Computed values

We ran r²SCAN on the As_Al defect near the Al2O3/In0.5Ga0.5As(001) interface with cation termination (2.1 Å into the amorphous Al2O3 from interface 1, the upper cation-terminated (001) face of In0.5Ga0.5As against Al2O3, at a site bonded to 6 O) (remark: one site in one model; shallow levels aren't counted; includes a wider rearrangement of the stack) and found that its charge state stable throughout the band gap of In0.5Ga0.5As is 0.00 e.

We ran r²SCAN on V_As near the In0.5Al0.5As/In0.5Ga0.5As(001) interface, with the In0.5Al0.5As pseudomorphic (6.6 Å into the In0.5Ga0.5As from interface 1, at a site bonded to 2 Ga + 2 In) (remark: one site in one model; shallow levels aren't counted) and found that its charge state stable throughout the band gap of In0.5Ga0.5As is 1 e.